{"formula": "Be on Sn's site in free-standing monolayer 1T-SnS2", "xc": "DFT-HSE06", "remark": "the same atoms are lower as another defect; a charge is only barely stable; such values missed their lab check", "trap level Et − Ev (+2/+1) [eV]": 0.84, "trap depth Ec − Et (+2/+1) [eV]": 1.68, "absolute (+2/+1) transition level (vacuum level = 0) [eV]": -6.60, "trap level Et − Ev (+1/0) [eV]": 0.89, "trap depth Ec − Et (+1/0) [eV]": 1.63, "absolute (+1/0) transition level (vacuum level = 0) [eV]": -6.55}
{"formula": "Mg_i in amorphous LaAlO3", "case": "mean over cells' lowest sites", "xc": "HSE06 on r2SCAN geometries", "remark": "not checked against measurements; a learned potential made the glass; charge or spin leaves the guest in some cells; an electronic state is unsure; a charge between them is left out, as it didn't stay on the guest", "trap level Et − Ev (+2/0) [eV]": 4.64}
{"formula": "Cu substituting for W in free-standing monolayer 2H-WSe2", "xc": "dielectric-dependent range-separated hybrid r2SCAN", "remark": "such values missed their lab check", "trap level Et − Ev (+1/0) [eV]": 0.44, "trap depth Ec − Et (+1/0) [eV]": 2.14, "absolute (+1/0) transition level (vacuum level = 0) [eV]": -5.33, "trap level Et − Ev (0/-1) [eV]": 1.40, "trap depth Ec − Et (0/-1) [eV]": 1.18, "absolute (0/-1) transition level (vacuum level = 0) [eV]": -4.37}
{"formula": "rhombohedral YOF", "sg": "R-3m", "case": "Zn on Y's site", "xc": "DD-RSH-CAM", "remark": "the host's gap may be too wide; this method missed its lab check", "trap level Et − Ev (+1/-1) [eV]": 2.81, "trap depth Ec − Et (+1/-1) [eV]": 5.71}
{"formula": "alpha-TeO2", "sg": "P4_12_12, tetragonal", "case": "antimony substitutional on tellurium (Sb_Te)", "xc": "r2SCAN with HSE06 band edges", "remark": "the host's gap may be too narrow; this method missed its lab check", "trap level Et − Ev (+1/-1) [eV]": 1.23, "trap depth Ec − Et (+1/-1) [eV]": 2.94}
{"formula": "YAG (Y3Al5O12)", "case": "phosphorus substitutional on aluminum (P_Al), on the 24d site with 4 O neighbours at a mean 1.77 Å", "xc": "DD-RSH-CAM", "remark": "the host's gap may be too wide", "trap level Et − Ev (+2/0) [eV]": 6.52, "trap depth Ec − Et (+2/0) [eV]": 1.57}
{"formula": "rutile TiO2", "case": "selenium substitutional on oxygen (Se_O)", "xc": "DFT-HSE06", "remark": "the host's gap is unsure", "trap level Et − Ev (+4/0) [eV]": 2.49, "trap depth Ec − Et (+4/0) [eV]": 0.92}
{"formula": "2H-MoTe2", "sg": "P6_3/mmc, hexagonal", "case": "interstitial silicon (Si_i)", "xc": "r2SCAN+rVV10 with HSE06 band edges", "remark": "a lower state may be missing; a charge may not be stable", "trap level Et − Ev (+1/0) [eV]": 0.09, "trap depth Ec − Et (+1/0) [eV]": 1.10}
{"formula": "cubic diamond (C)", "case": "interstitial titanium (Ti_i)", "xc": "r2SCAN with HSE06 band edges", "remark": "a lower state may be missing; not converged with the cell's size; less sure for a partly filled d or f shell; the host's gap may be too narrow", "trap level Et − Ev (+1/0) [eV]": 1.17, "trap depth Ec − Et (+1/0) [eV]": 4.13, "trap level Et − Ev (0/-1) [eV]": 3.97, "trap depth Ec − Et (0/-1) [eV]": 1.33, "trap level Et − Ev (-1/-2) [eV]": 4.22, "trap depth Ec − Et (-1/-2) [eV]": 1.08}
{"formula": "w-InN", "case": "titanium substitutional on indium (Ti_In)", "xc": "DD-RSH-CAM + a hydrogenic model with r2SCAN's band mass", "remark": "an unsure finite-size correction; less sure for a partly filled d or f shell; this method missed its lab check", "trap level Et − Ev (+1/0) [eV]": 0.68, "trap depth Ec − Et (+1/0) [eV]": 0.00}
{"formula": "InGaZnO4 (indium gallium zinc oxide)", "sg": "P2/m, monoclinic", "case": "indium–oxygen divacancy (v_In–v_O), with its cations ordered, on the In site with 6 O neighbours at a mean 2.19 Å and the O site with 3 In + 1 Zn neighbours at a mean 2.12 Å, net spin 1 μB at charge +2 and 2 μB at charge +1, in a metastable form at charge +1", "xc": "DD-r2SCAN", "remark": "one charge is never the lowest (negative U)", "trap level Et − Ev (+2/+1) [eV]": 3.61, "trap depth Ec − Et (+2/+1) [eV]": 0.47}
{"formula": "3C-SiC", "sg": "F-43m, cubic", "case": "silver substitutional on carbon (Ag_C)", "xc": "r2SCAN with HSE06 band edges", "remark": "less sure for a partly filled d or f shell; an unsure finite-size correction", "trap level Et − Ev (+3/+2) [eV]": 1.19, "trap depth Ec − Et (+3/+2) [eV]": 1.04}
{"formula": "monoclinic HfO2", "sg": "P2_1/c, monoclinic", "case": "niobium substitutional on hafnium paired with a missing oxygen atom (Nb_Hf–v_O), on the O site with 4 Hf neighbours at a mean 2.20 Å, net spin 2 μB at charge -1 and 1 μB at charge -2", "xc": "DFT-r2SCAN", "remark": "this method missed its lab check", "trap level Et − Ev (-1/-2) [eV]": 4.51, "trap depth Ec − Et (-1/-2) [eV]": 0.07}
{"formula": "N on O's site in amorphous Ga-Zn oxide (Ga:Zn = 1:1)", "case": "at an O site originally bonded to Ga at 1.83 Å, Ga at 1.88 Å, Zn at 1.99 Å", "xc": "DFT-HSE06", "remark": "a learned potential made the glass; not checked against measurements, and a related check on crystals missed; one site in one model", "trap level Et − Ev (+1/-1) [eV]": 1.68}
{"formula": "MgO", "sg": "Fm-3m", "case": "Bi on Mg's site", "xc": "DFT-HSE06", "remark": "spin-orbit coupling matters here, and is left out; a charge may not be stable; the host's gap may be too narrow", "trap level Et − Ev (+3/+2) [eV]": 1.45, "trap depth Ec − Et (+3/+2) [eV]": 5.09, "trap level Et − Ev (+2/+1) [eV]": 1.67, "trap depth Ec − Et (+2/+1) [eV]": 4.87}
{"formula": "monoclinic ZrO2", "sg": "P21/c", "case": "S on O's site, on the O site with 3 Zr neighbours at a mean 2.09 Å, net spin 0 μB at charge +4 and 1 μB at charge +3", "xc": "DD-r2SCAN", "remark": "it has rearranged away from the named sites; one charge is never the lowest (negative U)", "trap level Et − Ev (+4/+3) [eV]": 2.62, "trap depth Ec − Et (+4/+3) [eV]": 3.39}